{"compound": "Mo(N(CH₃)₂)4* -> Mo(CH₃NCH₂)(N(CH₃)₂)3* + H* on Mo(110) with 9.1×10¹⁴ CO cm⁻² preadsorbed", "system": "1.75 nm² cell", "method": "harmonic transition-state theory on rev-vdW-DF2", "remark": "this method missed its lab check on clean surfaces' barriers; any barrier to entering the layer is left out; may be too fast, as any rise to the separated fragments isn't counted", "log10 of the probability of reaction per impinging gas molecule at 300 °C, provided the layer does not block it": 0.0}
{"compound": "(CH₃)₃CNH₂(a) → CH₃C(CH₂)(CH₃)NH₂(a) + H(a) on Ru(0001) precovered with 0.6 p-cymene/nm²", "system": "1.59 nm² cell, cymene: p-cymene", "method": "harmonic transition-state theory on r2SCAN+rVV10//rev-vdW-DF2", "remark": "the same calculation in rev-vdW-DF2 missed its lab check on clean surfaces' barriers; any barrier to entering the layer is left out; may be too fast, as any rise to the separated fragments isn't counted", "log10 of the probability of reaction per impinging gas molecule at 300 °C, provided the layer does not block it": 0.0}
{"compound": "the reaction Ir(CH2CHCH2)3* → Ir(CH2CHCH2)2(CH2CCH2)* + H* on Ir(111) precovered with 5.0 CH3C per nm²", "system": "1.61 nm² cell", "method": "harmonic transition-state theory on rev-vdW-DF2", "remark": "this method missed its lab check on clean surfaces' barriers; the barrier may be too low, as DFT didn't follow the whole path; any barrier to entering the layer is left out", "log10 of the probability of reaction per impinging gas molecule at 300 °C, provided the layer does not block it": -1.8}
{"compound": "Rh(CH₂CHCH₂)(CO)₂(ads) → Rh(CH₂CHCH)(CO)₂(ads) + H(ads) on RhSi(011) (MnP structure, b < a < c), Si termination, Si precoverage 12.6 nm⁻²", "system": "1.58 nm² cell", "method": "harmonic transition-state theory on rev-vdW-DF2", "remark": "this method missed its lab check on clean surfaces' barriers; the surface itself rearranges; the search may have missed a lower arrangement of the layer; may be too fast, as any rise to the separated fragments isn't counted", "log₁₀ of the surface reaction probability per collision from the gas phase at 300 °C": 0.0}
{"compound": "(CH₃)₃CNH₂(ads) → CH₃C(CH₂)(CH₃)NH₂(ads) + H(ads) on Rh(111) at a F precoverage of 9.9 nm⁻²", "system": "1.01 nm² cell", "method": "harmonic transition-state theory on optB88-vdW//rev-vdW-DF2", "remark": "the same calculation in rev-vdW-DF2 missed its lab check on clean surfaces' barriers; any barrier to entering the layer is left out; may be too fast, as any rise to the separated fragments isn't counted", "log10 of the probability of reaction per impinging gas molecule at 300 °C, provided the layer does not block it": 0.0}
{"compound": "reaction Si2H6* → 2 SiH3* on Ni/Si-terminated NiSi(111) precovered with 1.9 (EtCp) per nm²", "system": "1.54 nm² cell", "method": "harmonic transition-state theory on r2SCAN+rVV10//rev-vdW-DF2", "remark": "the same calculation in rev-vdW-DF2 missed its lab check on clean surfaces' barriers; the barrier may be far too high, as the top wasn't joined to the reactant; any barrier to entering the layer is left out; no saddle, as the path falls straight to the products", "log10 of the probability of reaction per impinging gas molecule at 300 °C, provided the layer does not block it": -2.5}
{"compound": "decomposition of adsorbed Ni(PF₃)₄ to adsorbed Ni(PF₃)₃ and PF₃ over Al/Ni-terminated NiAl(110) with 21.9 preadsorbed nickel atoms per square nanometer", "system": "1.64 nm² cell", "method": "harmonic transition-state theory on RPBE//rev-vdW-DF2", "remark": "the program warned about an electronic state; only an estimate, as no saddle converged; may be too fast, as any rise to the separated fragments isn't counted; further bonds break past the saddle", "log₁₀ of the surface reaction probability per collision from the gas phase at 300 °C": -21.4}
{"compound": "Si₂Cl₆* → 2SiCl₃* step on Si-terminated TaSi₂(101̄2) + 15.7 F/nm²", "system": "1.53 nm² cell", "method": "harmonic transition-state theory on rev-vdW-DF2", "remark": "this method missed its lab check on clean surfaces' barriers; the layer has a lower arrangement that the search missed; the barrier may be far too high, as the path may not begin at the reactant's lowest pose; the surface itself rearranges; counts from the reactant's rearranged layer; the top may be too high, as its layer is in a higher form than the reactant's; the search may have missed a lower arrangement of the layer; may include a further rebuilding of the surface; may be too fast, as any rise to the separated fragments isn't counted; further bonds break past the saddle", "log10 of the probability of reaction per impinging gas molecule at 300 °C, provided the layer does not block it": -37.8}
{"compound": "elementary step MoOCl₄* → MoCl₄* + O* on the Si termination of Mo₃Si(110) at 14.8 nm⁻² H precoverage", "system": "1.35 nm² cell", "method": "harmonic transition-state theory on rev-vdW-DF2", "remark": "this method missed its lab check on clean surfaces' barriers; the saddle has no imaginary mode on a rigid slab; the layer rearranges into a higher form than its reference, and a lower one may exist; any barrier to entering the layer is left out; the saddle is mainly another motion than the bond's breaking; may be too fast, as any rise to the separated fragments isn't counted", "log10 of the probability of reaction per impinging gas molecule at 300 °C, provided the layer does not block it": 0.0}
{"compound": "elementary step Al(CH₃)₂Cl* → Al(CH₃)Cl* + CH₃* over the Al termination of Al₃Ta(110) in the presence of preadsorbed tantalum (17.9 atoms/nm²)", "system": "1.4 nm² cell", "method": "harmonic transition-state theory on rev-vdW-DF2", "remark": "this method missed its lab check on clean surfaces' barriers; no saddle, as the path falls straight to the products; may be too fast, as any rise to the separated fragments isn't counted; further bonds break past the saddle", "log₁₀ of the surface reaction probability per collision from the gas phase at 300 °C": 0.0}